DFT results

Crystal	Symmetry	Case	Method	Result
ZrHfSe₄(010)	P2₁/m	5.9 Å film	r²SCAN	mean distance to the nearest neighbour 2.594 Å; distance between the film's outermost nuclei 4.532 Å; shortest distance between two atoms 2.543 Å
CuSnO₂	P4mm	atomically thin sheet, 2 layers	PBE+D3(BJ)	mean distance to the nearest neighbour 2.027 Å; height between the outermost atoms 5.864 Å; mean spacing of the layers 4.318 Å
In	I4/mmm	(001) surface, 9.0 Å film	GGA-PBEsol	mean distance to the nearest neighbour 3.300 Å; distance between the film's outermost nuclei 6.883 Å
Sn₂ZnNi(112̄0)	P3̄m1	4.2 Å film	GGA-PBEsol	mean distance to the nearest neighbour 2.502 Å; distance between the film's outermost nuclei 2.323 Å; shortest distance between two atoms 2.492 Å
C54 titanium disilicide(010)	Fddd	8.2 Å film	GGA-PBEsol	mean distance to the nearest neighbour 2.498 Å; distance between the film's outermost nuclei 7.093 Å; shortest distance between two atoms 2.486 Å
AuIrRb₄C₄(112̄0)	P3̄m1	11.0 Å film	GGA-PBE	mean distance to the nearest neighbour 2.114 Å; distance between the film's outermost nuclei 8.553 Å; shortest distance between two atoms 1.277 Å
GaBNSb(112̄0)	R3m	7.0 Å film	GGA-PBEsol	mean distance to the nearest neighbour 1.781 Å; distance between the film's outermost nuclei 6.147 Å; shortest distance between two atoms 1.408 Å
PtPdTe4	P21/c	(001) surface, 6.6 Å film	GGA-PBEsol	mean distance to the nearest neighbour 2.674 Å; distance between the film's outermost nuclei 5.079 Å; shortest distance between two atoms 2.663 Å